The reaction Mn(EtCp)2 → C14H17Mn* + H* (by C-H scission; Mn(EtCp)2 = bis(ethylcyclopentadienyl)manganese) on clean (0001) facet of Ru (surface cell area 1.01 nm², p = 10 Pa) was studied in transition-state theory on optB88-vdW//r2SCAN+rVV10 (remark: r2SCAN+rVV10 missed its lab check on sticking probabilities; crowded by its periodic images; the gas's spin state is unsure), where its log10 of the reaction probability at 250 °C equals 0.0. The reaction O-[C4H12NSi]* + HfCp(OMe)3 → O-Hf(C5H5)(OMe)2* + [C4H12NSi]OMe (HfCp(OMe)3 = (cyclopentadienyl)trimethoxohafnium) at a full inhibitor layer of bis(dimethylamino)dimethylsilane (bound by SiMe2(NMe2)2 + H* → SiC4H12N* + C2H7N; 1.7 per nm²) on amorphous HfO2 with 6.7 OH/nm² (surface cell area 1.19 nm², p = 10 Pa) was studied in transition-state theory on HSE06-D3(BJ)//r2SCAN+rVV10 (remark: not checked against measurements; a higher saddle may lie on the way; no saddle was found; one patch of a glass that a learned potential made; the products lie above the transition state; with estimated vibrations), where its log10 of the reaction probability at 250 °C equals -10.2. The reaction Ru(tmm)(CO)3 → Ru(tmm)(CO)2* + CO* (Ru(tmm)(CO)3 = tricarbonyl(trimethylenemethane)ruthenium) at a full inhibitor layer of octylphosphonic acid (bound by OctPO3H2 → PC8H18O3* + ½ H2; 5.0 per nm²), less one molecule per cell, on clean TiN(100) (surface cell area 1.78 nm², p = 10 Pa) was studied in transition-state theory on r2SCAN+rVV10 (remark: not checked against measurements; from a constrained structure, not a true saddle; with estimated vibrations), where its log10 of the reaction probability at 250 °C equals -35.0. The reaction [C3H7O]* + HfCl4 → Cl* + [C3H7O]HfCl3 at a full inhibitor layer of isopropanol (bound by iPrOH → C3H7O* + ½ H2; 3.4 per nm²) on bare Cu(111) (1.48 nm² cell, gas at 10 Pa) was studied in transition-state theory on optB88-vdW//r2SCAN+rVV10 (remark: not checked against measurements; an upper limit; with estimated vibrations), where its log10 of the reaction probability at 250 °C equals 0.0. The reaction MoCl5 → MoCl4* + Cl* at a full inhibitor layer of FC6H4NH2 (bound by FC6H4NH2 → C6H5NF* + ½ H2; 2.6 per nm²) on clean (110) facet of Mo (surface cell area 1.54 nm², p = 10 Pa) was studied in transition-state theory on rev-vdW-DF2//r2SCAN+rVV10 (remark: not checked against measurements; from a constrained structure, not a true saddle; the inhibitors move aside, over an unknown barrier; with estimated vibrations), where its log10 of the reaction probability at 400 °C equals -0.7. Within transition-state theory on optB88-vdW//r2SCAN+rVV10, the reaction [C2H3O2]* + Ru(PhEt)(Et-chd) → [C2H3O2]Ru(PhEt)* + Et-chd (Ru(PhEt)(Et-chd) = (1-ethyl-1,4-cyclohexadiene)(ethylbenzene)ruthenium) at a full inhibitor layer of acetic acid (bound by AcOH + OH* → C2H3O2* + H2O; 0.7 per nm²) on methylated a-SiO2 slab modeling SiOCH, bearing 2.8 Si-CH3 groups and 1.4 OH groups per nm² (surface cell area 1.45 nm², p = 10 Pa) (remark: not checked against measurements; no saddle was found; one patch of a glass that a learned potential made; the products lie above the transition state; the slab may have a lower form; with estimated vibrations) is found to have a log10 of the reaction probability at 250 °C of -24.5. Within transition-state theory on ωB97M-V//r2SCAN+rVV10, the reaction C11H19O2* + H2O → Hthd + OH* at a full inhibitor layer of 2,2,6,6-tetramethyl-3,5-heptanedione (enol) (bound by Hthd + NH2* → C11H19O2* + NH3; 1.7 per nm²) on a-Si3N4 with 4.3 NH2/nm² and 4.3 NH/nm² (surface cell area 1.16 nm², p = 10 Pa) (remark: r2SCAN+rVV10 missed its lab check on layers' densities and losses; its edge-sharing tetrahedra may be unusually reactive; one patch of a glass that a learned potential made; the slab has a lower form) is found to have a log10 of the reaction probability at 250 °C of -13.2.